Computed values

DD-PBE0 on HSE06 geometries run on HfZrO4 (space group Pc), La–Ta defect pair (La_Zr–Ta_Hf), polar orthorhombic phase, Hf and Zr in alternate (001) planes, charge -1, spin 1/2, about C1 symmetry, nucleus: Ta with 7 O at 1.93 to 2.30 Å, part of the defect and with the most spin (remark: transition-metal guests' couplings missed their lab check; the orbital term is left out, and may be large; the isotropic part lacks core polarization) finished: axial ¹⁸¹Ta hyperfine coupling b (A∥ = a + 2b) = -73.1 MHz
binary-encounter-Bethe (BEB) theory on Hartree-Fock orbitals with an ωB97M-V threshold run on gaseous Cr(CO)5(CNMe), name: pentacarbonyl(methyl isocyanide)chromium (remark: not checked against measurements; its ionization threshold is unsure) finished: total electron-impact ionization cross section at 50 eV = 19.4 Å², total electron-impact ionization cross section at 70 eV = 21.8 Å², total electron-impact ionization cross section at 100 eV = 22.4 Å², total electron-impact ionization cross section at 200 eV = 19.3 Å², total electron-impact ionization cross section at 500 eV = 12.1 Å², total electron-impact ionization cross section at 1000 eV = 7.58 Å²
HSE06 hybrid DFT run on ZnSe, zinc divacancy (V_Zn–V_Zn), ground-state structure at each charge state q (remark: the pair may not be bound; not checked against measurements) finished: slope of the formation energy with tensile biaxial strain in the (001) plane (charge -4, Fermi level at the valence band top, minimum over orientations) = 43 meV/%, slope of the formation energy with tensile biaxial strain in the (001) plane (charge -4, Fermi level at the valence band top, maximum over orientations) = 57 meV/%, slope of the formation energy with tensile strain under uniaxial stress along [110] (charge -4, Fermi level at the valence band top, minimum over orientations) = 22 meV/%, slope of the formation energy with tensile strain under uniaxial stress along [110] (charge -4, Fermi level at the valence band top, maximum over orientations) = 33 meV/%
GGA-PBEsol run on cubic Ir (space group Fm-3m), step running along the [1-10] direction on the (110) facet, obtained from the unreconstructed stepped (7 7 -1) surface with single-layer steps and 13.4 Å terraces (remark: the same calculation in r2SCAN+rVV10 missed its lab check; not converged with the slab's thickness or the k-mesh; the unreconstructed terrace may be unstable against steps) finished: step formation energy per period = -123 meV, step formation energy per length = -45.4 meV/Å
RPBE on r2SCAN geometries run on fluorinated α-Al2O3(0001), with 15.3 bridging F per nm², then modified (O replaced by 2 F: 0.7 per nm²), recoil ejection of O from the surface, O atom 4.54 Å below the topmost atom, with 3 O-Al bonds to the surface, recoil along the outward surface normal, 1.37 nm² cell, 0 K (remark: not checked against measurements) finished: frozen-atom removal energy (to take neutral O far away with every atom frozen) = 9.23 eV
r2SCAN + one-dimensional multiphonon theory with HSE06 coupling run on ZrSiO4 (space group I41/amd), N on O's site, net spin 1 μB at charge +2 and 0 μB at charge +1, in a metastable form at charge +2 (remark: one charge is never the lowest (negative U); the same atoms are lower as another defect; the spin is unsure; from an extrapolated curve; such values missed their lab check badly, and real capture can be far faster) finished: direct multiphonon capture cross-section at 300 K (hole capture at charge +1) = 5.1e-21 cm²
r2SCAN meta-GGA run on ZnTe (space group F-43m), in tension along [100], other stresses relaxed finished: transverse strain (along [010], at 1% tensile strain) = -0.4 %, transverse strain (along [010], at 2.5% tensile strain) = -0.9 %, transverse strain (along [010], at 5% tensile strain) = -1.6 %, transverse strain (along [010], at 7.5% tensile strain) = -2.4 %, transverse strain (along [010], at 10% tensile strain) = -3.0 %, transverse strain (along [010], at 12.5% tensile strain) = -3.6 %
optB86b-vdW on r2SCAN geometries run on hexagonal TaB2 (space group P6/mmm), vacancy-mediated Sb diffusion, occupying the Ta lattice site, associated with a missing Ta atom (remark: not checked against measurements) finished: solute-vacancy binding energy (positive if they attract) = 0.42 eV
rev-vdW-DF2 run on one gold atom adsorbed on a 1T-phase HfS2 monolayer (remark: the same calculation in r2SCAN+rVV10 missed its lab check on barriers) finished: hopping diffusion barrier in the easiest direction = 0.129 eV
r2SCAN meta-GGA run on Cu2Al3 (space group P-3m1), free-standing 0.78 nm thick (10-10) film, 7 atomic layers, both faces Al-terminated (remark: this method missed its lab check on elements' work functions) finished: work function = 4.43 eV
LAK on r2SCAN geometries run on amorphous In-Ga-Zn-O (In:Ga:Zn = 1:3:6), O atom (bonded to 2 In and 2 Zn; 3.23 Å from the defect) at an O vacancy holding two H (charge +2; as one H on metal and a hydroxyl; the missing O was bonded to 3 In and 1 Zn; nearest metals In at 2.2 Å, In at 2.4 Å, Zn at 2.5 Å, In at 3.1 Å and In at 3.2 Å) (remark: such values missed their lab check; a learned potential made the glass) finished: quadrupole coupling C_Q of ¹⁷O = -2.37 MHz
HSE06 hybrid DFT run on near-interface C–H complex (C on the Si site) in Si3N4/Si(001), in the silicon, 3.8 Å away from interface 1 (remark: one site in one model) finished: net spin moment (charge state +1) = 0.00 μB
optB88-vdW//rev-vdW-DF2 run on *CH3CH(CH3)NH → *CH3CH(CH3)N + *H on NiAl(100) (Al-terminated) (remark: not checked against measurements) finished: reaction energy (each species adsorbed separately) = 0.17 eV
r2SCAN with half a core hole run on amorphous In-Zn oxide (In:Zn = 2:1), O atom (neighbours Zn at 1.97 Å (which has 4 O), In at 2.11 Å (4 O), In at 2.17 Å (6 O); 2.33 Å from the defect) at an O vacancy (charge +2; the missing O was bonded to 3 In and 1 Zn; nearest metals In at 2.1 Å, In at 2.2 Å, Zn at 2.3 Å, In at 2.7 Å and Zn at 3.2 Å), 1 eV broadening, energy scale calibrated to ZnO's measured peak (remark: not checked against measurements; a learned potential made the glass; includes a lasting rearrangement of the glass) finished: peak cross-section of the O K-edge absorption (1st of 4 peaks) = 0.92 Mb, peak cross-section of the O K-edge absorption (2nd of 4 peaks) = 1.05 Mb, peak cross-section of the O K-edge absorption (3rd of 4 peaks) = 0.59 Mb, peak cross-section of the O K-edge absorption (4th of 4 peaks) = 0.42 Mb
LC-ωPBE-D3(BJ)/SMD//B3LYP-D4 run on aqueous cleavage of the Si-N bond of SiCl(OH)2-NHSiH3 (a cluster model of nitride with leftover Cl) by H3PO4 with H3O⁺, 3 additional explicit water molecules, 1 M preassociated etchant, associative pathway (remark: this method missed its lab check) finished: Gibbs energy of the reactant complex relative to the separated reactants (25 °C) = 24.0 kJ/mol, Gibbs energy of the first transition state relative to the separated reactants (Si-O forms, 25 °C) = 32.6 kJ/mol, Gibbs energy of the intermediate relative to the separated reactants (adduct, 25 °C) = 2.8 kJ/mol, Gibbs energy of the second transition state relative to the separated reactants (Si-N breaks, 25 °C) = 28.6 kJ/mol, Gibbs energy of the product complex relative to the separated reactants (25 °C) = -34.4 kJ/mol
RPBE//rev-vdW-DF2 run on dissociative step Si2H6* → 2 SiH3* on the Si-terminated CoSi2(111) slab precovered to 9.9 Cl nm⁻², lateral cell area: 1.12 nm² (remark: the layer has a lower arrangement that the search missed; the surface itself rearranges; the layer rearranges into a higher form than its reference, and a lower one may exist; may include a further rebuilding of the surface; no saddle, and the path may rise further) finished: energy of the proposed path's top relative to the gas-phase reactant = 5.04 eV